DFT results

B2 MnPd (Pm-3m, No. 221); BLYP; density of states within about 0.4 eV of the Fermi energy 0.702 states/eV per atom; maximum local spin moment 3.701 Bohr magnetons; vs experimental value: MnPd (P4/mmm): ordered moment = 4.4 μB (for Mn, neutron diffraction)
rhombohedral LaYGeSe (R3m, No. 160), (11-20) facet, 8.4 Å thick film; PET-MAD-S 1.6 (machine-learned potential); surface formation energy 1.2 J m-2
La2PdGa10 (I4/mmm); PET-OMat-S (machine-learned potential); elastic tensor component C44 25.05 GPa; Voigt-Reuss-Hill Poisson ratio ν_VRH 0.342; longitudinal wave velocity of the polycrystalline aggregate 3.777 km s⁻¹; vt (polycrystal) 1.850 km s⁻¹; Debye temperature from elastic constants 227.0 K
tetragonal TiTa2Mo3 (P4/mmm, No. 123); EAM (force field) (remark: without LO-TO splitting); maximum zone-center phonon frequency (no LO-TO splitting) 245 1/cm
orthorhombic Ni3Ge (Pmmn, No. 59), (100) facet, 8.1 Å thick film; DFT (LDA); density of states within about 0.2 eV of the Fermi energy 0.997 states/eV per atom
HfZr3O8 (Pm); DFT-PBEsol; mh* (harmonic average over directions) 1.078 m_0; median optical excitation energy 7.986 eV; mixing enthalpy with respect to Pnma HfO2 and Pnma ZrO2 0.520 meV per atom
rhombohedral Zr2VSe6 (R-3, No. 148), sheet, 2-layer; BEEF-vdW; work function 5.9 eV
La2Rh2Au (P4/mbm), (100) surface, 11.1 Å film; DFT-r2SCAN; work function 2.8 eV
monoclinic Pt6NbAl8 (Cm, No. 8), dopants on nearby sites; r²SCAN+SOC (remark: doubtful: it includes the strain energy of another functional's geometry); defect–defect interaction energy (negative if attractive) -0.615 eV
orthorhombic La3Rh2Ag2Ge4 (Immm, No. 71); HISS; density of states within about 0.4 eV of the Fermi energy 0.403 states/eV per atom
tetragonal Ti2VCN2 (I4/mmm, No. 139); DFT-PBEsol; density of states within about 0.4 eV of the Fermi energy 0.420 states/eV per atom
monoclinic In2AlF6 (C2/m, No. 12), (010) facet, 10.8 Å thick film; DFT-HSE06; density of states within about 0.2 eV of the Fermi energy 0.046 states/eV per atom
tetragonal Nb3Ru4Al (P4/mmm, No. 123); PET-MAD-S 1.6 (machine-learned potential); K0 188 GPa
orthorhombic MnCo2 (Cmcm, No. 63), (001) facet, 9.7 Å thick film; DFT (LDA) (remark: doubtful); work function 5.5 eV
orthorhombic Sc4As3Se (Cmmm, No. 65), Vac_As^× (site 2 of 2), 32-atom simulation cell; r²SCAN+D3(BJ)-ATM; density of states within about 0.4 eV of the Fermi energy 0.324 states/eV per atom
tetragonal Ir8Co (I4/mmm, No. 139), (110) facet, 11.4 Å thick film; DFT-r2SCAN; work function 5.6 eV
orthorhombic Ir2Rh (Immm, No. 71), Co_Rh, 1 in every 9 substituted; r²SCAN+rVV10 (remark: doubtful); total spin moment per cell 2.392 Bohr magnetons
rhombohedral Sr2La2CoTe2O12 (R-3, No. 148); DFT-PBEsol (remark: doubtful: two programs disagree under PBEsol); maximum local spin moment 2.495 Bohr magnetons
monoclinic Na7Ag5Sb4O16 (P2, No. 3); DFT-PBEsol; conduction-band effective mass 0.53 m_0
Hf2CrN3 (Immm), (010) surface, 8.9 Å film; DFT-r2SCAN; work function 2.4 eV
Cd2HgZnSe4 (P-4m2), neutral Cd vacancy, 32-atom cell, from the pure elements; DFT-r2SCAN; ΔEf 3.5 eV
tetragonal Cd4SnS5 (I4/mmm, No. 139), Vac_Cd^× (site 1 of 2), 50-atom simulation cell; DFT-r2SCAN; mean outward displacement of first-shell atoms from the defect site 0.152 Å; largest host-atom relaxation distance 0.193 Å
Hf6MoAl (C2/m), neutral Hf-on-Al antisite, 32-atom cell; DFT-r2SCAN; density of states within about 0.4 eV of the Fermi energy 1.008 states/eV per atom
VSe2 (vanadium(IV) selenide), As_Se in a sheet, 1 in every 24 substituted; HISS; computed widest DOS gap near the Fermi level EF 0.593 eV; computed energy gap between occupied and unoccupied states 0.581 eV; total spin moment per cell 13 Bohr magnetons; maximum local spin moment 1.730 Bohr magnetons
BiSb3Se4Te2 (Cm); DFT (LDA); mh* (harmonic average over directions) 0.279 m_0
monoclinic TaMoSe4 (Pm, No. 6); HSE06+D3(BJ); density of states within about 0.2 eV of the Fermi energy 0.358 states/eV per atom
Cs4CdZnPb2 (C2/m), Au substituting for Cd, 1 in 4; r²SCAN+rVV10; total spin moment per cell 1 Bohr magnetons; maximum local spin moment 0.087 Bohr magnetons
monoclinic Ta3Nb2Te4 (Cm, No. 8); MACE-MPA-0 (machine-learned potential); maximum zone-centre phonon frequency ω_max of the modelled cell 194.1 1/cm
trigonal Fe3Co2Ni3 (P3m1, No. 156), Mn_Fe (site 1 of 3), 16.7% Mn doping; DFT-PBEsol; length of lattice vector a 2.457 Å; lattice parameter c 16.08 Å; mean distance between the dopant and its 12 nearest neighbours 2.431 Å; ΔV/V (per-atom volumes) -0.855 %
γ-brass Ag9In4, Vac_Ag^× (site 5 of 6), 52-atom simulation cell; DFT-HSE06; density of states within about 0.4 eV of the Fermi energy 0.198 states/eV per atom
tetragonal Ta2NbSi2 (P4/mbm, No. 127); WC (remark: doubtful: it includes the strain energy of another functional's geometry); ΔHf -0.6 eV atom⁻¹
BaAg2Al, (11-20) film, around 11 Å in thickness, indices relative to the ordered structure's axes, outermost Ag exchanged for Li; DFT-r2SCAN; computed electronic band gap 0.0 eV